DFT results

formula & case & theory & remark & quadrupole coupling C_Q of ¹⁷O [MHz] \\
\hline
amorphous InGaZnO4 (cooled at 3 K/ps) & O atom (bonded to 1 Ga and 2 Zn at 1.81 to 2.04 Å), defect-free, quenched sample 5 & r2SCAN with semicore states & such values missed their lab check; a learned potential made the glass & 4.36 \\